Simulation summary

monoclinic HfO2 (P21/c), Ca on Hf's site next to F on O's site | DFT-HSE06 (remark: at or just beyond a band edge in HSE06) | trap level Et − Ev (2-/1-): 5.80 eV | trap depth Ec − Et (2-/1-): -0.11 eV
ordered Mg₀.₇₅Zn₀.₂₅Se (P4̄3m), neutral zinc monovacancy, Zn-rich limit | r2SCAN+rVV10 | unrelaxed formation energy E_f: 4.51 eV | total magnetic moment change ΔM: 2 μ_B
brownmillerite Sr₂MnGaO₅, (110) surface, top layer a half-occupied layer of Mn, then SrO, from the bulk band edges | DFT-HSE06 | E_vac − E_CBM: 2.28 eV
antiperovskite tetramanganese nitride (Pm3̄m), isolated In solute atom | DFT-r2SCAN (remark: it replaces Mn) | solution enthalpy at the solid solubility limit: 0.20 eV | volume change of the host lattice: 4.4 Å³ per solute atom | impurity moment μ_imp: -0.2 μ_B
K2NiF4-type barium orthostannate, (100) surface, top layer Ba₂SnO₄, then Ba₂SnO₄, from the bulk band edges | DFT-r2SCAN | ionisation energy: 4.62 eV
AgAl₅S₈ (F4̄3m), (110) surface, top layer S (out of AlS₂), then AlS (out of AlS₂) and AgAl₃S₄ | DFT-r2SCAN | energy of occupied surface states above the valence band maximum: 0.10 eV | scalar surface stress ½ Tr f (positive if tensile): 0.9 N/m
Zr3Fe2Si3 (Cmcm), (010) surface, ending in 2 Zr over 2 Si | DFT-r2SCAN | vacuum work function: 3.50 eV
ScPtGa (Pnma), (210) surface, top layer Pt, then Sc | DFT-r2SCAN | vacuum work function: 3.95 eV
Na₄Pt₃TiO₈ (C2/m), platinum monovacancy, 4e (0.25, 0.25, 0), under optimal growth conditions for forming this defect | r2SCAN with HSE06 band edges (remark: further charges may be stable) | defect formation enthalpy with the Fermi energy at midgap: 0.23 eV
MnCo₅Al₄ (P4/mmm), (110) surface, top layer MnCo₅Al₄, then MnCo₅Al₄ | DFT-r2SCAN | Co surface-atom displacement along the outward normal, referenced to the slab center: 0.02 angstrom | Mn surface-atom displacement along the outward normal, referenced to the slab center: 0.00 angstrom | Al surface-atom displacement along the outward normal, referenced to the slab center: 0.03 angstrom
CH₃CoNa₃O₇P₂ (P2₁/m), (100) surface, top layer O (out of PO), then 2 H, C, P (out of PO) and Na, from the bulk band edges | DFT-HSE06 | E_vac − E_CBM: 1.58 eV
Ge₂VI₆ (C2/m) | r2SCAN+U+rVV10 | net spin moment: 0.33 μB per atom
Ir₃Ge (I4/mcm), (101) surface, top layer Ir, then IrGe | DFT-r2SCAN | vacuum work function: 4.98 eV
RhSb2 (P21/c), O on Sb's site, site 4e at 0.16 0.14 0.83 | DFT-HSE06 | trap level Et − Ev (1-/0): 0.00 eV | trap depth Ec − Et (1-/0): 0.12 eV
W₂O₃(PO₄)₂ (Pnma), chlorine-for-oxygen substitution, multiplicity 4, Wyckoff letter c, fractional position 0.49, 0.25, 0.11 | r2SCAN with HSE06 band edges (remark: further charges may be stable) | no-phonon line energy for hole trapping by the defect in charge state 0: 3.14 eV | structural relaxation energy after a defect of charge 0 captures a hole: 0.65 eV | mean phonon energy ħω for hole capture at q = 0: 105 meV | lower bound on the HR factor for hole capture at charge 0: 6.2 | classical activation energy for non-radiative capture of a hole by the defect with charge 0: 2.40 eV | emission peak energy for radiative hole capture in charge state 0: 2.49 eV
Sr₂RhNbO₆ (R3̄) | DFT-r2SCAN | computed smallest direct gap: 1.51 eV